Calculations on a sheet of VPt2S4Te2 in C2/m (1 layer) with HISS (remark: doubtful) yield a net magnetization of 0.14 μB per atom.
With DFT (LDA), we obtain for FePd3Cu in Cmcm, No. 63 a net magnetization of 0.79 μB per atom.
Calculations on the (110) surface of Co4ZnGa3 in P4/mmm (6.0 Å film) with DFT (r2SCAN) yield a net magnetization of 0.53 μB per atom.
Calculations on the (1 0 0) Ru3CoAl4 surface in I4/mmm, No. 139 (6.2 Å thin film) with vdW-DF-cx yield a net magnetization of 0.12 μB per atom.
With DFT (PBEsol), we obtain for the (1 0 0) MnCr2TaO8 surface in Cmmm, No. 65 (9.5 Å thin film) (remark: not the ground state) a net magnetization of 0.67 μB per atom.
Calculations on Ba2LaRhO6 in Fm-3m, No. 225 with DFT (r2SCAN) yield a net magnetization of 0.20 μB per atom.
Calculations on the (0 0 1) NiTi2O5 surface in Cmcm, No. 63 (14.8 Å thin film) with DFT (r2SCAN) yield a net magnetization of 0.25 μB per atom.
With rev-vdW-DF2, we obtain for V3SnSe8 in P-3m1 a net magnetization of 0.25 μB per atom.